Calculated properties

| Formula | Space group | Theory | Result |
|---|---|---|---|
| GaNiU | P-62m, #189 | r2SCAN meta-GGA | maximum ρλ over the transport axes 59.7 ×10⁻¹⁶ Ω m² |
| Hg2CuF8 | C2/m, #12 | r2SCAN meta-GGA | maximum ρλ over the transport axes 985 ×10⁻¹⁶ Ω m² |
| NbCo5Ga4 | P4/mmm | r2SCAN meta-GGA | maximum ρλ over the transport axes 36.2 ×10⁻¹⁶ Ω m² |
| Sr12Ba | I4/m, #87 | r2SCAN meta-GGA | maximum ρλ over the transport axes 35.0 ×10⁻¹⁶ Ω m²; charge-current spin polarization Pj 21 % |
| IrCa3Ge3 | Cmcm, #63 | r2SCAN meta-GGA | maximum ρλ over the transport axes 85.0 ×10⁻¹⁶ Ω m² |
| Y2Au6Al | P-3m1 | r2SCAN meta-GGA | maximum ρλ over the transport axes 16.0 ×10⁻¹⁶ Ω m² |
| Sn2Se3 | R-3c, #167 | r2SCAN+rVV10 | maximum ρλ over the transport axes 36.0 ×10⁻¹⁶ Ω m² |
| RhMgBa2 | R3m, #160 | r2SCAN+rVV10 | maximum ρλ over the transport axes 37.0 ×10⁻¹⁶ Ω m²; charge-current spin polarization Pj -5 % |
| Pr2Pd2Pb | P4/mbm | r2SCAN meta-GGA | maximum ρλ over the transport axes 21.4 ×10⁻¹⁶ Ω m² |
| Ga2ZnSr5 | I4/mcm, #140 | r2SCAN meta-GGA | maximum ρλ over the transport axes 61.9 ×10⁻¹⁶ Ω m²; charge-current spin polarization Pj -14 % |
| RuNiBa2O6 | R-3m, #166 | r2SCAN+U | maximum ρλ over the transport axes 73.4 ×10⁻¹⁶ Ω m²; charge-current spin polarization Pj 100 % |
| Ba3Au2Ge2 | Immm | r2SCAN meta-GGA | maximum ρλ over the transport axes 45.6 ×10⁻¹⁶ Ω m² |
| Ni4ScSi | Cmmm, #65 | r2SCAN meta-GGA | maximum ρλ over the transport axes 12.9 ×10⁻¹⁶ Ω m² |
| Sr2Pt3AuSn4 | P-4m2 | r2SCAN meta-GGA | maximum ρλ over the transport axes 41.6 ×10⁻¹⁶ Ω m² |
| Al2Ga3La3 | Cmcm, #63 | r2SCAN meta-GGA | maximum ρλ over the transport axes 102 ×10⁻¹⁶ Ω m² |
| Ga3Rh2Mn | P4/mmm, #123 | r2SCAN meta-GGA | maximum ρλ over the transport axes 22.9 ×10⁻¹⁶ Ω m² |
| Zn2IrMn | I4/mmm, #139 | r2SCAN meta-GGA | maximum ρλ over the transport axes 11.7 ×10⁻¹⁶ Ω m²; charge-current spin polarization Pj 28 % |
| PtNiFe | C2, #5 | r2SCAN meta-GGA | maximum ρλ over the transport axes 11.7 ×10⁻¹⁶ Ω m²; charge-current spin polarization Pj 62 % |
| Ga5Ba5Ge | P-6m2, #187 | r2SCAN meta-GGA | maximum ρλ over the transport axes 40.4 ×10⁻¹⁶ Ω m² |
| Al3Ir2Sr | Cmcm, #63 | r2SCAN meta-GGA | maximum ρλ over the transport axes 23.2 ×10⁻¹⁶ Ω m² |
| GaZr2Y | Cmcm, #63 | r2SCAN meta-GGA | maximum ρλ over the transport axes 25.4 ×10⁻¹⁶ Ω m² |
| Ni6RhPt5 | Immm | r2SCAN meta-GGA | maximum ρλ over the transport axes 7.25 ×10⁻¹⁶ Ω m²; charge-current spin polarization Pj 22 % |
| NiCu2SbS4 | I-42m, #121 | r2SCAN meta-GGA | maximum ρλ over the transport axes 83.2 ×10⁻¹⁶ Ω m² |
| NiHf4N2 | Cmcm, #63 | r2SCAN meta-GGA | maximum ρλ over the transport axes 33.4 ×10⁻¹⁶ Ω m² |